1. MnVO4 (space group Cmmm, #65): DFT (PBEsol) V/N 9.4 Å³/atom
2. Ca2BiNbO6 (space group Amm2, #38), on the lattice of Sr2BiNbO6: r2SCAN meta-GGA (remark: doubtful) hole conductivity effective mass (directional harmonic mean) 2.274 m_e
3. YScAuGa (space group P-43m, #215), at 6 GPa: DFT (PBEsol) V/N 19.3 Å³/atom
4. Ba2FeNbO6 (space group P4/mmm, #123): DFT (PBEsol) (remark: not the ground state; without LO-TO splitting) ω_max(Γ) 604 cm^-1
5. Cr4MnFeB4 (space group P4/m): r2SCAN meta-GGA magnetization M 0.55 Bohr magnetons per atom
6. WMo5C6 (space group Amm2, #38): MACE-MPA-0 (machine-learned potential) V/N 10.3 Å³/atom
7. Cd3Ga2SnO8 (space group Cm, #8), +2.4% biaxial strain in the (001) plane: DFT-LDA conduction-band effective mass 0.15 m_e
8. GaAlWO6 (space group P-42_1m, #113), -0.5% biaxial strain in the (001) plane: DFT (PBE) V/N 10.3 Å³/atom
9. SnSi2GeO8 (space group P1): AM05 computed E_g^dir 3.307 eV
10. cubic BaTiO3, -1.5% uniaxial strain along [111]: DFT (PBEsol) E_strained − E_unstrained 2.794 meV atom⁻¹, stress along the uniaxial loading direction (positive for tension) -4.782 GPa
11. WNbSe2Te2 (space group P3m1, #156), -1.6% biaxial strain in the (0001) plane: DFT-LDA (remark: doubtful) D(E) averaged from about 0.4 eV below to about 0.4 eV above E_F 0.505 states/eV per atom
12. stishovite (SiO2) (space group P42/mnm): MACE-MPA-0+D3(BJ) (machine-learned potential) ΔE relative to P3121 102.9 meV atom⁻¹